Within r²SCAN, Zr2ZnGa2 (No. 12) is found to have a d_NN(Zn–Ga) of 2.43 Å and a d_NN(Zr–Ga) of 2.81 Å.